Computed values

Formula & Space group & Functional & Result \\
\hline
CaMg2FeH8 & P-3m1 & r²SCAN shifted to the HSE06 gap & E$_{onset}$ (direct absorption, α = 1/μm) 4.48 eV; calculated E$_{onset}$ − E$_{g}$ 0.90 eV; E$_{onset}$ (direct absorption, α = 10/μm) 5.63 eV; 589 nm absorption coefficient due to k-conserving transitions 0.00 per μm; photovoltaic efficiency limit of a 0.5 μm film from direct optical transitions 0.0 % \\
Fe$_{3}$Pt & #63 & DFT (r2SCAN) & average Bader charge of Fe 0.36 e; average Bader charge of Pt -1.07 e \\